formula, symmetry, system, theory, result
V4Pd5, -, "film, in (001) orientation,, thickness ≈ 7 Å, Pt substituted for the outermost Pd", PBEsol, average nearest-neighbor distance 2.523 angstrom; thickness between the outermost atoms 5.607 angstrom; dNN between a substituted site and the rest of the film 2.594 angstrom
HfZrTaSe6, "R3, no. 146", "atomically thin sheet, 2-layer-thick film", r2SCAN+D3(BJ), average nearest-neighbor distance 2.620 angstrom; thickness between the outermost atoms 9.416 angstrom; average layer spacing d_avg 6.226 angstrom
ZrTa2NbN4, P-6m2, "(11-20) surface, 4.5 Å film", r2SCAN, average nearest-neighbor distance 2.033 angstrom; film thickness measured between the outermost atomic centers 3.034 angstrom; shortest nearest-neighbor distance 1.960 angstrom
Ti4In3, -, "film, in (0001) orientation,, t_film ≈ 12 Å, surface ∥ parent {0001}_hex, Ga replacing the outermost In", PBEsol, average nearest-neighbor distance 2.750 angstrom; thickness between the outermost atoms 9.294 angstrom; dNN between a substituted site and the rest of the film 2.695 angstrom